Computed values

Rb₂SiH₆ (Fm-3m), under biaxial strain of -2% in the (111) plane
functional: r2SCAN
m_e*: 0.44 m₀